(100)-oriented Si slab with a 2×1 reconstruction and every dimer atom singly terminated by Cl, recoil ejection of SiCl from the surface, surface-normal impulse toward the vacuum on all of SiCl, linked to the slab by 3 Si–Si bonds, its Si located 1.94 Å below the uppermost atom, 1.18 nm² cell at 0 K
functional: r2SCAN molecular dynamics
remark: this method missed its lab check on differences between elements' cohesive energies; the threshold for a recoil of one of its atoms alone could be quite different
threshold recoil energy: 9.28 eV
ratio of the threshold recoil energy to the frozen-atom removal energy: 1.49

bare monoclinic HfO2(-111), recoil ejection of Hf from the surface, kick along the outward normal to the Hf atom, which has 6 Hf-O bonds to the surface and lies 0.91 Å below the highest atom, 1.31 nm² cell at 0 K
functional: r2SCAN molecular dynamics
remark: not checked against measurements; may be off, as the trajectory didn't conserve energy well; it probably has to squeeze past another atom
threshold recoil energy (at which the Hf leaves as HfO2): 16.9 eV